1. monoclinic hafnium(IV) oxide, selenium-for-oxygen substitution, q = +1, S = 1/2, 3-fold coordinated O site with a mean Hf–O distance of 2.08 Å, approximate C1 symmetry: DD-PBE0 on HSE06 geometries (remark: this charge is never the stable one) net spin on all the Hf atoms 0.04 electrons, net spin on all the O atoms 0.42 electrons, net spin on all the Se atoms 0.54 electrons